When ScAg3 (space group Pmmn) is calculated with r2SCAN, the plasma energy is 4.6 eV, the root mean square Fermi speed is 0.57 ×10⁶ m/s, the coupling weighted logarithmic mean phonon energy is 13 meV, the coupling weighted root mean square phonon energy is 17 meV, the lambda times mean square phonon energy is 58 meV² and the phonon energy below which half of lambda lies is 13 meV.
We ran HSE06 + spin-orbit coupling on electrons in Ca2MgBi2 (space group Cmc21) and found that its Seebeck coefficient at 600 K (doping 1e+18 per cm³) is -87 μV/K, its Seebeck coefficient at 600 K (doping 1e+19 per cm³) is -251 μV/K and its Seebeck coefficient at 600 K (doping 1e+20 per cm³) is -105 μV/K.
When Tb₂OSeF₂ (space group P6₃/m, #176) (T = 600 K) is calculated with r2SCAN, the median speed (heat carriers along the best direction) is 1.6 km/s and the median lifetime (heat carriers along the best direction) is 3.5 ps.
When Cu₂In₂O₅ (space group Pna2₁, #33) is calculated with r2SCAN, the mean linear thermal expansion (100 K) is 1.5 ppm/K, the mean linear thermal expansion (200 K) is 4.3 ppm/K, the mean linear thermal expansion (300 K) is 5.8 ppm/K, the mean linear thermal expansion (400 K) is 6.6 ppm/K, the mean linear thermal expansion (500 K) is 7.0 ppm/K and the mean linear thermal expansion (700 K) is 7.3 ppm/K.
We ran r2SCAN on Cu2ZnO4 (space group R3m) and found that its rms displacement along one axis at 0 K (Cu) is 0.037 Å, its rms displacement along one axis at 0 K (Zn) is 0.040 Å and its rms displacement along one axis at 0 K (O) is 0.054 Å.
When electrons in UO3 (space group Pm-3m) is calculated with HSE06 + spin-orbit coupling, the Seebeck coefficient at 900 K (doping 1e+18 per cm³) is -854 μV/K, the Seebeck coefficient at 900 K (doping 1e+19 per cm³) is -656 μV/K, the Seebeck coefficient at 900 K (doping 1e+20 per cm³) is -458 μV/K and the Seebeck coefficient at 900 K (doping 1e+21 per cm³) is -261 μV/K.
When Zn4InGaO7 (space group P63/mmc) (at 300 K) is calculated with r2SCAN, the cubic forces at classical thermal displacements percent of harmonic is 18, the four phonon percent of heat carrying phonons scattering is 8 and the tunnelling percent of conductivity is 1.
We ran r2SCAN on Hf₅Al₂C₃ (space group R3̄m, #166) and found that its mean linear thermal expansion (100 K) is 4.0 ppm/K, its mean linear thermal expansion (200 K) is 5.9 ppm/K, its mean linear thermal expansion (300 K) is 6.7 ppm/K, its mean linear thermal expansion (400 K) is 7.2 ppm/K, its mean linear thermal expansion (500 K) is 7.4 ppm/K and its mean linear thermal expansion (700 K) is 7.7 ppm/K.
When Ca₂VO₃ (space group P3̄m1, #164) is calculated with r2SCAN+U and HSE06, the highest polar longitudinal frequency is 594 cm-1.
We ran r2SCAN+U on La₂Ni₂O₅ (space group P4₂/m, #84) (T = 600 K) and found that its frequency below which heat is carried in 100 nm grains (50%) is 81 cm-1 and its frequency below which heat is carried in 100 nm grains (90%) is 329 cm-1.
When hole carriers in zircon-type hafnium(IV) silicate is calculated with r2SCAN + spin-orbit coupling, the Seebeck coefficient at 300 K (doping 1e+18 per cm³) is 638 μV/K, the Seebeck coefficient at 300 K (doping 1e+19 per cm³) is 440 μV/K, the Seebeck coefficient at 300 K (doping 1e+20 per cm³) is 246 μV/K and the Seebeck coefficient at 300 K (doping 1e+21 per cm³) is 93 μV/K.
We ran r2SCAN on Sc₄Bi₃Te (space group Cmmm, #65) and found that its plasma energy is 3.2 eV, its root mean square Fermi speed is 0.57 ×10⁶ m/s, its coupling weighted logarithmic mean phonon energy is 16 meV, its coupling weighted root mean square phonon energy is 19 meV, its lambda times mean square phonon energy is 66 meV² and its phonon energy below which half of lambda lies is 20 meV.
We ran HSE06 + spin-orbit coupling on conduction electrons in Ba₂Al₂O₅ (space group Imma, #74) and found that its highest power factor over relaxation time (300 K) is 2.8 ×10¹⁰ W/(m K² s), its highest power factor over relaxation time (600 K) is 7.4 ×10¹⁰ W/(m K² s) and its highest power factor over relaxation time (900 K) is 13 ×10¹⁰ W/(m K² s).
We ran r2SCAN+U on Na₅MnO₄ (space group Pmn2₁, #31) and found that its rms displacement at 298 K (Na, a) is 0.122 Å, its rms displacement at 298 K (Na, b) is 0.115 Å, its rms displacement at 298 K (Na, c) is 0.121 Å, its rms displacement at 298 K (Mn, a) is 0.074 Å, its rms displacement at 298 K (Mn, b) is 0.084 Å and its rms displacement at 298 K (Mn, c) is 0.087 Å.
When orthorhombic samarium monoaluminate is calculated with r2SCAN, the rms displacement at 298 K (O, a) is 0.071 Å, the rms displacement at 298 K (O, b) is 0.068 Å and the rms displacement at 298 K (O, c) is 0.068 Å.
We ran r2SCAN on AgAlGeS₄ (space group I4̄, #82) (T = 600 K) and found that its median free path (heat carriers) is 27 nm, its median speed (heat carriers) is 2.1 km/s and its median lifetime (heat carriers) is 11 ps.
We ran HSE06 on holes in Tb2MgGe2 (space group P4/mbm) and found that its Seebeck coefficient at 600 K (doping 1e+18 per cm³) is 4 μV/K, its Seebeck coefficient at 600 K (doping 1e+19 per cm³) is 4 μV/K, its Seebeck coefficient at 600 K (doping 1e+20 per cm³) is 4 μV/K and its Seebeck coefficient at 600 K (doping 1e+21 per cm³) is 2 μV/K.
We ran r2SCAN on Ag₂Sc₂ZrS₆ (space group P3̄1m, #162) (T = 300 K) and found that its lattice thermal conductivity (a) is 1.1 W/(m K), its lattice thermal conductivity (b) is 1.1 W/(m K) and its lattice thermal conductivity (c) is 0.56 W/(m K).
When Ge₃Te₂Se (space group P3m1, #156) is calculated with r2SCAN+rVV10 and r2SCAN (remark: signs depend on the cell's orientation), the piezoelectric stress coefficient (e15) is 2.96 C/m², the piezoelectric stress coefficient (e22) is 1.11 C/m², the piezoelectric stress coefficient (e31) is -0.12 C/m² and the piezoelectric stress coefficient (e33) is 2.07 C/m².
When HgCdS2 (space group R3m) is calculated with r2SCAN + spin-orbit coupling (remark: The undoped crystal's own electrons and holes change the coefficient by 10 μV/K or more up to 10¹⁸ per cm³ at 600 K and up to 10¹⁹ at 900 K, and the second set's often at heavier doping and lower temperature too. Those values, of which some even have their sign reversed, hang on the gap, and on giving electrons and holes the same relaxation time. r2SCAN usually makes a gap too narrow. HSE06 gives these bands a gap of 1.11 eV), the undoped carriers of each sign (300 K) is 2.3e+14 per cm³, the undoped carriers of each sign (600 K) is 1.1e+17 per cm³ and the undoped carriers of each sign (900 K) is 1.2e+18 per cm³.
We ran r2SCAN and PBEsol+U on La₂ScCrS₆ (space group P2₁/c, #14) and found that its electronic permittivity is 9.59, its ionic permittivity is 12.4, its refractive index is 3.10, its birefringence is 0.136, its reflectance below the gap is 0.262 and its electronic polarisability is 38.3 Å³ per formula unit.
When BaCaPb (space group Pnma, #62) (T = 600 K) is calculated with r2SCAN, the frequency below which heat is carried (50%) is 33 cm-1 and the frequency below which heat is carried (90%) is 55 cm-1.
When CuAlSiSe₄ (space group I4̄, #82) is calculated with r2SCAN, the rms displacement along one axis at 298 K (Cu) is 0.128 Å, the rms displacement along one axis at 298 K (Al) is 0.099 Å, the rms displacement along one axis at 298 K (Si) is 0.094 Å and the rms displacement along one axis at 298 K (Se) is 0.100 Å.
When Sc₃IrO₇ (space group C222₁, #20) is calculated with r2SCAN, the net magnetic moment is 0.0 μB/atom.